| formula | symmetry | method | remark | result | lab value |
|---|---|---|---|---|---|
| La$_5$AsS$_4$ | I4/mmm | r2SCAN+rVV10 | - | bulk modulus 84 GPa | - |
| VWSe$_4$ | P-6m2 | r2SCAN+rVV10 | - | volume 20.6 Å³/atom | - |
| β-hafnium nitride iodide | - | optB86b-vdW | - | formation energy -1.51 eV/atom | - |
| Mn$_5$Co$_6$Si | Immm | DFT-r2SCAN | - | formation energy -0.24 eV/atom | - |
| neodymium triformate | R3m | G₀W₀@r2SCAN | 4f levels left out | calculated band gap by G0W0 7.77 eV | - |
| pyroxmangite (manganese(II) metasilicate) | - | r2SCAN+U | - | bulk modulus 99 GPa | MnSiO3 (clinopyroxene P21/c): bulk modulus 102 GPa |
| Lu3AlO6 | R-3 | r2SCAN+rVV10, averaged at 300 K | - | mean hole mass 2.90 mₑ | - |
| Na$_2$PdF$_4$ | P2$_1$/c | DFT-HSE06 | - | calculated band gap 3.63 eV | - |
| TlCu$_2$O$_2$ | Pbcm | DFT-r2SCAN | - | shear modulus 15 GPa; Young's modulus 41 GPa | - |
| Sb$_2$AsSe$_2$ | C2/m | the single-layer tool (HSE06, on r2SCAN+D4's structure) | - | band gap of a free layer in HSE06 1.25 eV | - |
| Ag$_2$HgGeSe$_4$ | I-4 | DFT-r2SCAN | - | formation energy -0.26 eV/atom | - |
| Ni3SiB | C2/m | DFT-r2SCAN | - | volume 9.8 Å³/atom | - |